Simulation summary

Q: What does r2SCAN+rVV10 give for the etch step *Ga + *NH + HCl(g) + H2O(g) → *Ga-Cl + *NH-H + H2O(g) (HCl splitting its H-Cl bond over Ga and NH, with H2O as the proton's relay) on GaN(10-10) facet whose top Ga atoms each carry one NH2 and whose top N atoms each carry one H (lateral cell size: 0.99 nm²)?
A: The shift in the out-of-plane dipole per cell relative to the pre-step surface (positive toward vacuum, after reaction and loss of any volatile product) is -0.31 e Å.